DFT results

1. 4H-silicon carbide, K atom occupying a Si lattice site, 4H, Si(k) site, charge state +1, 2 unpaired electrons: HSE (remark: from a small supercell, whose images affect the defect strongly) interatomic separation r(K-C) for the 4 C atoms closest to K 2.32 Å, K–C stretching force constant for the 4 nearest C neighbors 6.3 eV/Å²